Calculated properties

formula & space group & method & remark & highest zone-center phonon frequency [cm⁻¹] \\
\hline
cubic Ta$_7$Co & Im-3m & PET-OMat-S (machine-learned potential) & without LO-TO splitting & 179 \\
orthorhombic CoIrAg$_{14}$ & Cmmm & PET-OMat-S (machine-learned potential) & without LO-TO splitting & 179 \\
trigonal La$_3$YLu$_2$O$_9$ & P3m1 & MACE-MPA-0 (machine-learned potential) & without LO-TO splitting & 548 \\
hexagonal V$_4$C$_2$GaSn & P-6m2 & MACE-MPA-0 (machine-learned potential) & without LO-TO splitting & 549 \\
rhombohedral Au$_3$VS$_3$Te & R3m & GGA-PBEsol & without LO-TO splitting & 380 \\
trigonal CsGeBiBr$_6$ & P312 & HSE & without LO-TO splitting & 172 \\
Sr2AgAuBi2 & P-4m2 & HSE & without LO-TO splitting & 133 \\
hexagonal LiNbS$_2$ & P-6m2 & vdW-DF-C09 & without LO-TO splitting & 408 \\
tetragonal Sc$_2$Sn & P4/nmm & PET-MAD-S 1.6 (machine-learned potential) & without LO-TO splitting & 250 \\
rhombohedral WAu$_4$ & R-3m & GGA-PBEsol & without LO-TO splitting & 169 \\
coronene (C$_{24}$H$_{12}$) & - & r2SCAN+D3(BJ) & without LO-TO splitting & 3196 \\
La2Rh4PdBi3 & P-4m2 & MACE-MPA-0 (machine-learned potential) & without LO-TO splitting & 183 \\